DFT results

| crystal | space group | theory | result |
|---|---|---|---|
| YPt5Al2 | I4/mmm | r2SCAN | Y RMS displacement per axis at 298 K 0.066 Å; Pt RMS displacement per axis at 298 K 0.069 Å; Al RMS displacement per axis at 298 K 0.072 Å |
| silver zinc indium fluoride AgZnInF<sub>6</sub> | P-31c | r2SCAN | Ag RMS displacement per axis at 298 K 0.135 Å; Zn RMS displacement per axis at 298 K 0.126 Å; In RMS displacement per axis at 298 K 0.122 Å; F RMS displacement per axis at 298 K 0.151 Å |
| Mg<sub>2</sub>S<sub>2</sub>SeZn | Cmc2<sub>1</sub> | r2SCAN | Mg RMS displacement per axis at 298 K 0.113 Å; Zn RMS displacement per axis at 298 K 0.113 Å; Se RMS displacement per axis at 298 K 0.102 Å; S RMS displacement per axis at 298 K 0.103 Å |
| Ga<sub>2</sub>GeTe | I-42d | r²SCAN+rVV10 | Ga RMS displacement per axis at 298 K 0.109 Å; Ge RMS displacement per axis at 298 K 0.101 Å; Te RMS displacement per axis at 298 K 0.097 Å |
| baddeleyite-type NOTa | - | r2SCAN | Ta RMS displacement per axis at 298 K 0.046 Å; O RMS displacement per axis at 298 K 0.067 Å; N RMS displacement per axis at 298 K 0.058 Å |
| calcium aluminum antimonide Ca<sub>5</sub>Al<sub>2</sub>Sb<sub>6</sub> | Pbam | r²SCAN+rVV10 | Ca RMS displacement per axis at 298 K 0.110 Å; Al RMS displacement per axis at 298 K 0.106 Å; Sb RMS displacement per axis at 298 K 0.101 Å |
| Cu<sub>2</sub>Ge(PO<sub>4</sub>)<sub>2</sub>(OH)<sub>2</sub>·4H<sub>2</sub>O | P2<sub>1</sub>/c | r2SCAN | Cu RMS displacement per axis at 298 K 0.096 Å; Ge RMS displacement per axis at 298 K 0.077 Å; H RMS displacement per axis at 298 K 0.195 Å; P RMS displacement per axis at 298 K 0.082 Å; O RMS displacement per axis at 298 K 0.114 Å |
| SrMn2(PO4)2 | R-3 | r²SCAN+U | Sr RMS displacement per axis at 298 K 0.116 Å; Mn RMS displacement per axis at 298 K 0.089 Å; P RMS displacement per axis at 298 K 0.073 Å; O RMS displacement per axis at 298 K 0.096 Å |
| B<sub>7</sub>BrCr<sub>3</sub>O<sub>13</sub> | F-43c | r²SCAN+U | Cr RMS displacement per axis at 298 K 0.078 Å; B RMS displacement per axis at 298 K 0.063 Å; O RMS displacement per axis at 298 K 0.062 Å; Br RMS displacement per axis at 298 K 0.103 Å |
| UWB4 | Cmmm | r2SCAN | U RMS displacement per axis at 298 K 0.046 Å; W RMS displacement per axis at 298 K 0.045 Å; B RMS displacement per axis at 298 K 0.060 Å |
| W2O3(PO4)2 | Pnma | r2SCAN | W RMS displacement per axis at 298 K 0.068 Å; P RMS displacement per axis at 298 K 0.072 Å; O RMS displacement per axis at 298 K 0.101 Å |
| NiO<sub>8</sub>P<sub>2</sub>Sn | P2<sub>1</sub>/m | r²SCAN+U | Ni RMS displacement per axis at 298 K 0.077 Å; Sn RMS displacement per axis at 298 K 0.065 Å; P RMS displacement per axis at 298 K 0.067 Å; O RMS displacement per axis at 298 K 0.085 Å |